According to HSE, triclinic Ni2Sr4Ba2SO7 (space group P-1) has a net magnetic moment of 0.25 μB/atom. According to HSE, trigonal CrHfAs2 (chromium hafnium arsenide) (space group P-3m1) (under biaxial strain of +2% in the (0001) plane) has a net magnetic moment of 0.00 μB/atom. According to PBEsol+U, tetragonal GdAg2Si2 (gadolinium silver silicide) (space group I4/mmm) has a net magnetic moment of 0.00 μB/atom. At the OFR2 level, tetragonal NbVCl6 (niobium vanadium chloride) (space group I4/mmm) (remark: not the ground state) shows a net magnetic moment of 0.00 μB/atom. According to PBEsol+SOC, Mg2EuAs2 (space group P-3m1) (-1% biaxial strain in the (0001) plane) has a net magnetic moment of 1.39 μB/atom. At the HSE level, monoclinic Ir2CoNi intermetallic (space group C2/m) (uniaxial ε_[100] = +1.5%, ε⊥ = 0) shows a net magnetic moment of 1.08 μB/atom. According to GGA-PBEsol, tetragonal Mn4RhAu3 intermetallic (space group I4/mmm) (remark: not the ground state) has a net magnetic moment of 2.07 μB/atom. At the rVV10 level, VO2At (space group Cmcm) shows a net magnetic moment of 0.23 μB/atom. According to HSE, PrNiB2 (space group Amm2) (remark: not the ground state) has a net magnetic moment of 0.60 μB/atom. According to r²SCAN+rVV10, tetragonal HfCoNiSi2 (hafnium cobalt nickel silicide) (space group I-4m2) has a net magnetic moment of 0.24 μB/atom. At the r²SCAN level, tetragonal BaEu3Zn2 intermetallic (space group P4mm) shows a net magnetic moment of 3.72 μB/atom. According to LDA+SOC, tetragonal IrPd5As (iridium palladium arsenide) (space group P4/mmm) has a net magnetic moment of 0.00 μB/atom. According to SCAN, cubic Ni7Zn intermetallic (space group Fm-3m) has a net magnetic moment of 0.54 μB/atom. At the HSE level, rhombohedral RbErTe2 (rubidium erbium telluride) (space group R-3m) shows a net magnetic moment of 0.75 μB/atom. According to v2-sregTM, L21 Fe2MnSi has a net magnetic moment of 0.75 μB/atom. In the lab, it shows a saturation moment per atom of 0.44 μB (L2_1). According to rev-vdW-DF2+U+SOC, GdIr2Si2 (space group I4/mmm) (-2% biaxial strain in the (001) plane) has a net magnetic moment of 0.00 μB/atom.